Calculated properties

SnGaAg2Ba in Imm2, #44 by r2SCAN+SOC => density of states within about 0.2 eV of the Fermi level 0.403 states/eV per atom
TlMgSbCl6 in P312, #149 by GGA-PBEsol => elastic constant C13 14.16 GPa, elastic constant C33 16.94 GPa, elastic constant C44 8.19 GPa, Poisson's ratio (Hill average) 0.345, longitudinal speed of sound in a polycrystal 2.803 km/s, transverse speed of sound in a polycrystal 1.362 km/s
Ca2AgAuO4 in C2/m by GGA-PBEsol (remark: doubtful) => static dielectric constant 17.7
HfCs2Se3 in Cmcm, #63 by SCAN => computed smallest direct gap 1.928 eV
ZrWC2 in P-6, #174 by GGA-PBEsol => density of states within about 0.4 eV of the Fermi level 0.497 states/eV per atom, shear modulus (Hill average) 93.41 GPa, Young's modulus (Hill average) 250.8 GPa, elastic constant C11 324.9 GPa, elastic constant C12 199.7 GPa, elastic constant C13 212.1 GPa
SiS2 in Pna21, #33 by GGA-PBEsol => static dielectric constant 8.3
Sr2Pd2Au2Si3Ge in C2 by r²SCAN => density of states within about 0.4 eV of the Fermi level 0.415 states/eV per atom, highest zone-centre vibration of the computed cell 337.2 cm⁻¹, energy of mixing from SrPdAuSi2 and SrPdAuGe2 in the I-4m2 structure -2.639 meV/atom
TiNb4 in R-3m by HSE (remark: without LO-TO splitting) => highest zone-center phonon frequency 209 cm-1
Al2AgAsSe2 in I-4m2, #119 by HSE => computed band gap 1.89 eV
NbAsS in Immm, #71, +1.5% uniaxial strain along [001] by SevenNet-0 (machine-learned potential) (remark: without LO-TO splitting) => highest zone-center phonon frequency 298 cm-1
PoSe2 in P-1, #2 by LDA => volume 27.0 Å³/atom
NbTaN in P4/nmm, #129 by r2SCAN-L => formation energy -0.78 eV/atom
MgKAsCl6 in P312, #149, on the lattice of KMgSbCl6 by PBEsol+D3 => computed band gap 3.43 eV
BaCuSn3 in I4mm, +0.5% biaxial strain in the (100) plane by r²SCAN => volume 27.0 Å³/atom
AlTi4C2S in P-6m2, #187 by HSE12s => elastic constant C33 345.8 GPa, elastic constant C44 149.3 GPa, Poisson's ratio (Hill average) 0.172, longitudinal speed of sound in a polycrystal 9.170 km/s, transverse speed of sound in a polycrystal 5.773 km/s, elastic Debye temperature 806.5 K
Bi2Si2O7 in C2/m, at 6 GPa by GGA-PBEsol => static dielectric constant 15.3